First-principles data

| compound | space group | method | remark | net magnetic moment [μB/atom] |
|---|---|---|---|---|
| SrRh2Si2 | I4/mmm | r2SCAN | - | 0.0 |
| Sc6Pt5 | Immm | r2SCAN+rVV10 | - | 0.0 |
| ErFe2Si2 | I4/mmm | r2SCAN | 4f moments left out | 1.0 |
| silver manganese phosphate (AgMnPO4) | P-1 | r2SCAN+U | - | 0.0 |
| filled skutterudite CeRu4P12 | - | r2SCAN | the magnetic order is undecided | 0.0 |
| orthorhombic lanthanum indium oxide | Pnma | r2SCAN | - | 0.0 |
| ordered Zr0.125Ti0.875O2 | P1 | r2SCANh | - | 0.0 |
| Ce3AsS3 | P2_13 | r2SCAN | the magnetic order is undecided | 0.4 |
| K2Na4Fe2O5 | P42/mnm | r2SCAN+U | - | 0.0 |
| Ti8Si | C2/m | PBEsol | - | 0.0 |
| ZrSnTe4 | Cmc2_1 | HSE06+D3 | - | 0.0 |
| rock salt hafnium(III) nitride | Fm-3m | revTPSS | - | 0.0 |
| Ba3Ti2O6 | I4/mmm | PBEsol | - | 0.0 |
| Fe4Pt5 | I4/mmm | r2SCAN | the magnetic order is undecided | 1.7 |
| Sr2RhZn | R3m | r2SCAN | - | 0.0 |
| Mg2Si5N8 | P21 | r2SCAN | - | 0.0 |
| Y8V7O28(PO4) | I-4 | B3LYP | - | 0.0 |
| Fe47ZnGe16 | I4/mmm | r2SCAN | - | 1.9 |
| SrMg2O3 | Immm | PBE0 | - | 0.0 |
| Ca4Nb6O19 | I23 | r2SCAN+rVV10 | - | 0.0 |
| C3H3O3N7 | P-1 | r2SCAN+rVV10 | - | 0.0 |
| Fe3Ga2 | R-3m | r2SCAN | - | 1.3 |
| In2SnBr6 | P-1 | r2SCAN+rVV10 | - | 0.0 |
| Ca2Ga2S5 | P-3m1 | r2SCAN+rVV10 | - | 0.0 |